SrPb3S4 (space group R-3m, #166), uniaxially strained by +0.5% along [1-100] by PBEsol → strain energy 0.129 meV per atom, uniaxial stress (tension positive) 0.319 GPa
Mg3VO4 (space group P2/c, #13), (100) in-plane biaxial strain of -3.6% by PBEsol (remark: doubtful: two programs disagree under PBEsol) → strain energy 28.12 meV per atom
Rb2K2SeS (space group Pmn21), -0.5% biaxial strain in the (010) plane by r2SCAN → strain energy 0.209 meV per atom, mean in-plane stress σ_∥ (positive = tensile) -0.195 GPa
BaSr2CaO4 (space group Cmmm, #65), (001) in-plane biaxial strain of -0.8% by PBEsol → strain energy 1.228 meV per atom, mean in-plane stress σ_∥ (positive = tensile) -1.471 GPa
Al4N3P (space group Cm, #8), +2.25% [010]/[100] shear strain by PET-OMat-S (machine-learned potential) → strain energy 1.825 meV per atom, τ_shear 1.955 GPa
As2Se3 (space group R-3m, #166), (0001) in-plane biaxial strain of +3.6% by optPBE-vdW → strain energy 18.71 meV per atom, mean in-plane stress σ_∥ (positive = tensile) 3.285 GPa
Mg2CdZnO4 (space group P-4m2, #115), +1% axial strain along [001] at fixed cross-section by r2SCAN → strain energy 0.586 meV per atom, uniaxial stress (tension positive) 1.466 GPa
Ga2Al4N5P (space group P3m1, #156), (11-20) in-plane biaxial strain of +0.75% by PET-OMat-S (machine-learned potential) → strain energy 1.355 meV per atom, mean in-plane stress σ_∥ (positive = tensile) 2.357 GPa